DFT results

We ran optB88-vdW on a neutral Sb vacancy in Ga4As3Sb (I-42m) (40-atom cell, from the pure elements) (remark: doubtful: it includes the strain energy of another functional's geometry) and found that its E_f is 2.34 eV.
We ran rVV10 on a neutral Ni vacancy in NbIrNi4 (F-43m) (24-atom cell) (remark: doubtful) and found that its net spin magnetization integrated over the cell is 2.18 μ_B.
When a neutral N interstitial in RuPtO4 (P21/c) (24-atom cell, from the pure elements) is calculated with MACE-MPA-0 (machine-learned potential), the E_f is 3.19 eV.
We ran DFT (r2SCAN) on a neutral missing yttrium atom (next to 3 Si and 3 Te) in Y6Si2SbTe3 (P-1, no. 2) (36-atom cell, from the pure elements) and found that its E_f is 4.45 eV.
When a (010)-oriented Ca2PF surface (Pmmn, no. 59) (6.4 Å film) is calculated with TASK, the theoretical band gap is 0.47 eV.
When a neutral missing indium atom (site 4 of 7) in GaIn7P7As (Pm, no. 6) (32-atom cell) is calculated with DFT (LDA), the theoretical maximum gap around the Fermi energy is 0.201 eV and the theoretical energy separation between the highest filled and lowest empty states is 0.000 eV.
When Sn4PtIrSr2 (Amm2, no. 38) is calculated with WC, the average DOS within approximately ±0.4 eV of the Fermi level is 0.407 states/eV per atom.
When a neutral missing germanium atom (next to 1 Ge and 4 Mn) in ZnMn3La2Ge4 (P-4m2, no. 115) (30-atom cell, from the pure elements) is calculated with PET-OMat-S (machine-learned potential), the E_f is 2.88 eV.
We ran BEEF-vdW on CoInAuNi5 (Immm, no. 71) and found that its magnetic moment per atom is 0.45 μB per atom.
When a (010)-oriented film of Ga2PSb (about 7 Å thick ({11-20} on the underlying hexagonal axes), with In for the outermost Ga) is calculated with PBEsol+D3(BJ), the workfunction is 4.31 eV.
When a zinc substitutional on cobalt in Co8RhS8 (I4/mmm, no. 139) (1 in 16) is calculated with hybrid DFT (HSE06) (remark: doubtful: the cell isn't fully relaxed), the energy of substitution is -0.25 eV.
We ran DFT (PBEsol) on a sheet of Hf3ZrTiSe9Cl (close pair) and found that its average DOS within approximately ±0.4 eV of the Fermi level is 0.357 states/eV per atom.